- RaAc7Sb5Te2Se (P4/mmm): r2SCAN+rVV10 calculated bandgap 0.00 eV
- rhombohedral Be7O6S (R3): DD-RSH-CAM calculated bandgap 8.08 eV
- tetragonal Na2LiCuTe2 (P-4m2): HSEsol calculated bandgap 2.12 eV
- monoclinic OsTe16S7O56 (Pm): HSE06 calculated bandgap 2.25 eV
- cubic BeWO4 (F-43m): GW (G0W0 from r2SCAN) calculated bandgap 7.94 eV
- monoclinic CaCu2TiO4 (P2/c): HSE06 calculated bandgap 2.80 eV
- NaLi2Co4Ga5 (P4/nmm): r2SCAN+rVV10 calculated bandgap 0.00 eV
- monoclinic YAgZrF8 (C2/c): HSE06 calculated bandgap 6.04 eV